Simulation summary

DFT-PBEsol run on Zr₂Ni₃CuGa₂ in P3m1 (remark: without LO-TO splitting) finished: ω_max(Γ) = 249 1/cm